| Crystal | System | Method | Remark | Result |
|---|---|---|---|---|
| model native oxide of Mo: a-MoO3, 4.1 OH nm⁻² | reaction Ru(EtCp)2 → C14H17Ru* + H* (by C-H scission; Ru(EtCp)2 = bis(ethylcyclopentadienyl)ruthenium) at a full inhibitor layer of bis(dimethylamino)dimethylsilane (bound by SiMe2(NMe2)2 + H* → SiC4H12N* + C2H7N; 2.0 per nm²), 1.46 nm² cell, gas at 10 Pa | transition-state theory on HSE06-D3(BJ)//r²SCAN+rVV10 | not checked against measurements; a structure isn't fully relaxed; from a constrained structure, not a true saddle; its electronic state is in doubt; one patch of a glass that a learned potential made; the product can fall back, so it assumes a further step that takes 1 s; with estimated vibrations | log10(r_net / s⁻¹) per site at 150 °C, competing reactions neglected -17.2; log10(r_net / s⁻¹) per site at 250 °C, competing reactions neglected -14.0; log10(r_net / s⁻¹) per site at 350 °C, competing reactions neglected -12.2 |
| bare W(110) slab | reaction HfCpCl3 → C5H4Cl3Hf* + H* (by C-H scission; HfCpCl3 = trichloro(cyclopentadienyl)hafnium) at a full inhibitor layer of aniline (bound by aniline → C6H6N* + ½ H2; 2.7 per nm²), 1.48 nm² cell, gas at 10 Pa | transition-state theory on rev-vdW-DF2//r²SCAN+rVV10 | not checked against measurements; assumes that the H is carried off; with estimated vibrations | log10(r_net / s⁻¹) per site at 150 °C, competing reactions neglected -11.6; log10(r_net / s⁻¹) per site at 250 °C, competing reactions neglected -9.8; log10(r_net / s⁻¹) per site at 350 °C, competing reactions neglected -8.4 |
| non-crystalline SiO2 with 4.1 surface OH groups per square nanometer | reaction C6H6O3P* + H* → PhPO3H2 at a full inhibitor layer of phenylphosphonic acid (bound by PhPO3H2 + OH* → PC6H6O3* + H2O; 3.4 per nm²), 1.45 nm² cell | transition-state theory on optB88-vdW//r²SCAN+rVV10 | r2SCAN+rVV10 missed its lab check on layers' densities and losses; one patch of a glass that a learned potential made; the loss may only thin the layer; the saddle may be that of another motion; the slab has a lower form | log10(r_net / s⁻¹) per site at 150 °C, competing reactions neglected -22.0; log10(r_net / s⁻¹) per site at 250 °C, competing reactions neglected -13.8; log10(r_net / s⁻¹) per site at 350 °C, competing reactions neglected -8.2; log10(r_net / s⁻¹) per site at 450 °C, competing reactions neglected -4.2 |
| θ-TaN(0001), with a full layer of NH in the places of the next N | reaction N-H* + MoF6 → N-MoF5* + HF, 0.89 nm² cell, gas at 10 Pa | transition-state theory on r²SCAN+rVV10 | this method missed its lab check on sticking probabilities; includes a rearrangement of the surface; its electronic state is in doubt | log10(r_net / s⁻¹) per site at 150 °C, competing reactions neglected -6.4; log10(r_net / s⁻¹) per site at 250 °C, competing reactions neglected -3.0; log10(r_net / s⁻¹) per site at 350 °C, competing reactions neglected -0.7; log10(r_net / s⁻¹) per site at 450 °C, competing reactions neglected 0.7 |
| aminated monoclinic HfO2(001), with 3.8 bridging NH2 and 3.8 bridging OH per nm² | reaction N-H* + MoCl5 → N-MoCl4* + HCl, 1.06 nm² cell, gas at 10 Pa | transition-state theory on HSE06-D3(BJ)//r²SCAN+rVV10 | r2SCAN+rVV10 missed its lab check on sticking probabilities; other bonds change too; the adsorbed molecule has a nearly broken bond; the slab has a lower form; with estimated vibrations | log10(r_net / s⁻¹) per site at 150 °C, competing reactions neglected 3.4; log10(r_net / s⁻¹) per site at 250 °C, competing reactions neglected 4.1; log10(r_net / s⁻¹) per site at 350 °C, competing reactions neglected 4.1; log10(r_net / s⁻¹) per site at 450 °C, competing reactions neglected 4.1 |
| bare Ru(0001) slab | reaction [C4H10Si]* + Ru(tmm)(CO)3 → [C4H10Si]Ru(tmm)(CO)2* + CO (Ru(tmm)(CO)3 = tricarbonyl(trimethylenemethane)ruthenium) at a full inhibitor layer of butylsilane (bound by SiH3(nBu) → SiC4H10* + H2; 6.3 per nm²), 1.57 nm² cell, gas at 10 Pa | transition-state theory on rev-vdW-DF2//r²SCAN+rVV10 | not checked against measurements; from a constrained structure, not a true saddle; the final products' energy is unknown; the reference layer relaxed to a lower form; with estimated vibrations | log10(r_net / s⁻¹) per site at 150 °C, competing reactions neglected -110.4; log10(r_net / s⁻¹) per site at 250 °C, competing reactions neglected -89.6; log10(r_net / s⁻¹) per site at 350 °C, competing reactions neglected -75.4 |
| wurtzite CoO(0001) with 5.7 bridging OH per nm² (a model of cobalt's native oxide), carrying the product of Ru(dmbd)(CO)3 → Ru(dmbd)(CO)2* + CO | reaction Ru(dmbd)(CO)2* + H2 → Ru(dmbd)(CO)2(H2) (which leaves the surface), 1.40 nm² cell, gas at 10 Pa | transition-state theory on r²SCAN+rVV10 | not checked against measurements; other bonds change too | log10(r_net / s⁻¹) per site at 150 °C, competing reactions neglected -10.3; log10(r_net / s⁻¹) per site at 250 °C, competing reactions neglected -7.2; log10(r_net / s⁻¹) per site at 350 °C, competing reactions neglected -5.4; log10(r_net / s⁻¹) per site at 450 °C, competing reactions neglected -4.1 |
| bare TiN(100) slab | reaction [C6H6N]* + NiCp2 → C5H5* + [C6H6N]Ni(C5H5) (NiCp2 = bis(cyclopentadienyl)nickel) at a full inhibitor layer of aniline (bound by aniline → C6H6N* + ½ H2; 4.5 per nm²), 1.78 nm² cell, gas at 10 Pa | transition-state theory on optB88-vdW//r²SCAN+rVV10 | not checked against measurements; a structure isn't fully relaxed; from a constrained structure, not a true saddle; its electronic state is in doubt; the final products' energy is unknown; with estimated vibrations | log10(r_net / s⁻¹) per site at 150 °C, competing reactions neglected -47.3; log10(r_net / s⁻¹) per site at 250 °C, competing reactions neglected -38.3; log10(r_net / s⁻¹) per site at 350 °C, competing reactions neglected -32.1 |